Calculated properties

[ωB97M-V//ωB97X-D3(BJ)] reaction SnHI3(g) + e⁻ → SnHI2(g) + I⁻(g) (remark: not checked against measurements): thermochemical threshold energy at 0 K = -0.52 eV
[DD-PBE0] nitrogen-on-oxygen substitutional defect in amorphous indium-gallium-zinc oxide (In:Ga:Zn molar ratio of 3:2:1), mean over sites, Fermi level at the conduction band minimum, against ½N2 and ½O2 (remark: a learned potential made the glass; not checked against measurements, and a related check on crystals missed): formation energy (charge +1) = 5.90 eV, formation energy (charge -1) = 3.43 eV